Computed values

HSE06 gives Zr2TiCu (space group #123) (+1% equibiaxial strain in (100)) a lowest optical phonon at the zone centre (negative if imaginary) of 116.6 cm⁻¹. r2SCAN predicts that SrCaAu2Zn (space group #44) has a lowest optical phonon at the zone centre (negative if imaginary) of 53.92 cm⁻¹. rVV10 gives Mo3S5Se (space group #146) (same cell size and shape as Zr3S5Se) a lowest optical phonon at the zone centre (negative if imaginary) of -37.62 cm⁻¹. HSE06 gives Zr2In (space group #194) a lowest optical phonon at the zone centre (negative if imaginary) of 73.34 cm⁻¹.